Simulation summary

1. TiCuAl (P-6m2, no. 187), neutral titanium vacancy defect, 36-atom supercell, referenced to the pure elements: r²SCAN formation energy 2.76 eV
2. YScIrZn (F-43m, no. 216), (110) facet, d_slab = 4.7 Å: r²SCAN mean distance to the nearest neighbour 2.652 Å, distance between the film's outermost nuclei 2.995 Å, shortest distance between two atoms 2.564 Å
3. ZrPt2S2Te4 (P3m1), Se substituting for S (site 2 of 2), 1 in 8: PET-OMat-S (machine-learned potential) (remark: doubtful: it includes the strain energy of another functional's geometry) substitution energy -0.23 eV
4. Rb2CoF4 (I4/mmm, no. 139), (001) facet, d_slab = 13.7 Å: r²SCAN calculated band gap 0.00 eV